Computed values

compound, space group, system, theory, remark, result
Cl₆Cs₄Sn, "R3̄c, No. 167", 119Sn Mössbauer spectrum, r2SCAN+rVV10, -, Sn Mössbauer isomer shift with respect to CaSnO₃ or SnO₂ 4.34 mm/s; tin quadrupole splitting Δ 0.04 mm/s; electric field gradient V_zz at Sn -0.44 ×10²¹ V/m²; asymmetry parameter of the electric field gradient at Sn 0.00
CsKHgF6, P3m1, -, DFT-r2SCAN, -, splitting between the top valence band and the next same-spin band 0.05 eV
FeGe₈Sc₄, "Pmm2, No. 25", -, DFT-r2SCAN, -, volume per atom 18 A^3/atom
NpS₁₀Th₄, "I4/m, No. 87", -, DFT-r2SCAN, -, electron effective mass for density of states calculations 17 mₑ; effective density of states in the conduction band at 300 K 1.8e+21 cm^-3; E(next same-spin CB) − E(lowest CB) 0.00 eV; m_h* 1.9 mₑ; valence-band density-of-states effective mass 6.3 mₑ; VB effective density of states at 300 K 4e+20 cm^-3
RhSi2O(PO4)3, P321, -, DFT-r2SCAN, -, energy separation ΔE to the next valence band 0.08 eV
Ag₂AlF₈Pb, "P1̄, No. 2", -, DFT-r2SCAN, -, closest Al–F contact distance 1.81 angstrom; closest Ag–F contact distance 2.18 angstrom; closest Pb–F contact distance 2.44 angstrom
TiMoN, P4/nmm, -, DFT-r2SCAN, -, enthalpy of formation -1.2 eV atom⁻¹
H₈N₂O₁₃P₄Sn, "P1̄, No. 2", -, r2SCAN+rVV10 shifted to the HSE06 gap, -, RI (long-wavelength limit) 1.57; ε_∞ 2.48; RI at 589 nm 1.58; long-wavelength Δn 0.016; birefringence at a wavelength of 589 nm 0.017; Abbe number 74
B2 PdZn, -, -, DFT-r2SCAN, -, 4d-projected electron count per Pd site in the occupied bands 9.6; occupied Pd 4d band center relative to the Fermi level -3.40 eV; 3d-projected electron count per Zn site in the occupied bands 10; occupied Zn 3d band center relative to the Fermi level -7.55 eV
AcH₅Mg, "Cmcm, No. 63", -, DFT-r2SCAN, -, electron band mass 0.40 mₑ
CLa₂Ru₂Si₂, "C2/m, No. 12", -, DFT-r2SCAN, "metallic, and in good metals electrons carry most of the heat", Pugh's ratio B/G 2.03; P-wave velocity V_P 5.10 km s⁻¹; transverse sound velocity 2.78 km s⁻¹; mean sound velocity v_m 3.10 km s⁻¹; Debye temperature θ_D 344 K; minimum lattice thermal conductivity 0.83 W/m·K
Ca₂Mg₂Sr, "P4/mbm, No. 127", -, DFT-r2SCAN, -, Sr-4d N(E_F) per eV per Sr atom 1.15; Ca-3d N(E_F) per eV per Ca atom 0.91